Simulation summary

InGaZnO4 (space group R3m) doped with 1.4×10²¹ cm⁻³ Sn on 11.1% of the In sites, crystalline, separate Ga and Zn layers, periodic dopants (q = 0), undoped r2SCAN cell, w/o SOC
functional: LAK on r2SCAN geometries
remark: not checked against measurements
Ω_cell × rms electron–dopant matrix element M_kk′ for k and k′ 0.73 Å⁻¹ apart at 1.51 eV from the band edge: 26 eV Å³

tetragonal (P42/nmc) HfO2 with Nd on 18.8% of the cation sites and compensating vacancies on 4.69% of the O sites, stress-free, one quasi-random Hf26Nd6O61 cell
functional: HSE06 on r2SCAN+rVV10 geometries
remark: the same calculation in r2SCAN+rVV10 missed its lab check; the polar phase is strongly distorted; the tetragonal cell is distorted, and is tetragonal only on average; nearer to cubic than to tetragonal
energy difference from the polar Pca2_1 phase, E − E(Pca2_1): -75.4 meV per formula unit

hydroxylated (-111) surface of monoclinic ZrO2, with 4.5 bridging OH groups per nm², reaction O-H* + HfCl4 → O-HfCl3* + HCl at a full inhibitor layer of butanethiol (bound by BuSH + OH* → C4H9S* + H2O; 3.0 per nm²), cell footprint 1.33 nm²
functional: optB88-vdW//r2SCAN+rVV10
remark: not checked against measurements
reaction energy to the fully separated products, referenced to the separated reactants: -0.87 eV

corundum-type Ga2O3, P at the O position (P_{O}), direction-averaged, q = -1, n_def = 1e20 cm⁻³, carrier-phonon scattering not included
functional: r2SCAN + T-matrix and Boltzmann transport
remark: this method missed its lab check on dopants that give free carriers
LTC at room temperature with the defect modelled solely by its mass difference ΔM: 16.3 W/mK

clean, fully strained Si0.75Ge0.25(001)-2×1, lattice-matched in plane to Si (strain −1.0%), reaction PH3(g) → PH2* + H* (dissociative adsorption) at the two atoms of one dimer (bare Ge and bare Ge), cell cross-section 2.36 nm² parallel to the surface
functional: r2SCAN+rVV10
remark: not checked against measurements; one random arrangement of the alloy; the adsorbed state is at another site
pre-reaction adsorption energy, negative when bound: -1.28 eV

F on O's site in amorphous In-Ga-Zn oxide (In:Ga:Zn = 4:1:1), at an O site originally bonded to In at 2.05 Å, In at 2.18 Å, In at 2.26 Å, In at 2.46 Å, Fermi level at the conduction band minimum, against ½F2 and ½O2
functional: HSE06
remark: a learned potential made the glass; not checked against measurements; one site in one model
formation energy in charge state +1: -1.64 eV
formation energy in charge state -1: 0.72 eV

two-atom system of uncharged Cr and Ga in free space, lowest state found, referenced to the free atoms
functional: scalar-relativistic MP2
remark: not checked against measurements
interatomic potential at 0.25 Å: 7996.1 eV
interatomic potential at 0.3 Å: 5183.5 eV
interatomic potential at 0.35 Å: 3554.7 eV
interatomic potential at 0.4 Å: 2505.4 eV
interatomic potential at 0.45 Å: 1728.9 eV
interatomic potential at 0.5 Å: 1218.1 eV

gas-phase dissociation SnCp → Sn + Cp
functional: r2SCAN-D4//ωB97X-D3(BJ)
remark: not checked against measurements; an atom's spin-orbit lowering may be too small
BDE at 0 K: 2.35 eV

gaseous RuH2Cl2, name: dichlorodihydridoruthenium
functional: ωB97M-V//ωB97X-D3(BJ)
Ru 4d contribution to the orbital occupied by the extra electron at the optimized anion geometry: 79 %
Cl 3p contribution to the orbital occupied by the extra electron at the optimized anion geometry: 20 %
RMS orbital radius of the additional electron in the relaxed negative ion: 1.5 Å

La/W co-substituted Pca2₁ ZrO2 (La on 6.25% of cation sites, W on 3.12% of cation sites), σ = 0, single SQS configuration, Zr29La2WO64
functional: HSE06
remark: not checked against measurements
mean high-frequency relative permittivity: 4.66

bare Ir(111) surface, C atom (bonded to 3 F and C) of intact adsorbed CF3COOH, coverage = 0.98/nm2
functional: RPBE ΔSCF on r2SCAN+rVV10 geometries
remark: its lab check passed, but had no case like this
C 1s binding energy (referenced to the Fermi level, calibrated to one measured line): 290.76 eV

zinc blende AlN with La on 4.17% of the cation sites, stress-free, one quasi-random Al46La2N48 cell
functional: PBEsol
remark: not checked against measurements
a-axis lattice constant: 4.424 Å

amorphous indium-zinc oxide (1:2 In:Zn), O atom (of a hydroxyl; neighbours Zn at 2.05 Å (which has 4 O), Zn at 2.23 Å (4 O), In at 2.29 Å (6 O), Zn at 2.44 Å (5 O); H at 0.972 Å; 0.97 Å from the defect) at interstitial H (charge +1; as a hydroxyl; nearest metals Zn at 2.4 Å, Zn at 2.6 Å, Zn at 2.6 Å, In at 2.7 Å and Zn at 2.8 Å)
functional: LAK ΔSCF on r2SCAN geometries
remark: a learned potential made the glass; without the cell's charged background, about 0.2 eV higher per unit of positive charge
ΔE_B(O 1s) with respect to the pristine-film O average: 2.28 eV

pristine Mo(110), reaction C2H3O* + H2O → C2H4O + OH* at a full inhibitor layer of acetic acid (bound by AcOH → C2H3O* + O* + ½ H2; 3.9 per nm²), 1.54 nm² supercell, gas pressure 10 Pa
functional: transition-state theory on r2SCAN+rVV10
remark: this method missed its lab check on layers' densities and losses; the loss may only thin the layer
log10 of net reaction events per site per second at 150 °C, disregarding competing reactions: -4.0
log10 of net reaction events per site per second at 250 °C, disregarding competing reactions: -2.8
log10 of net reaction events per site per second at 350 °C, disregarding competing reactions: -2.3
log10 of net reaction events per site per second at 450 °C, disregarding competing reactions: -2.0

the gas-phase dissociative electron attachment e⁻ + InH2(SiMe3) → InH2⁻ + SiMe3
functional: PBE0-D3(BJ)//ωB97X-D3(BJ)
remark: not checked against measurements
thermochemical reaction threshold ΔE(0 K): 1.26 eV

interstitial O in a heterostructure of amorphous ZrO2 between TiN(001) electrodes, embedded 3.2 Å in the electrode at interface 1, 8.6×10¹³ cm⁻²
functional: LAK
remark: one site in one model; not checked against measurements
E_form (E_F = electrode Fermi level, μ referenced to molecular O2): 1.96 eV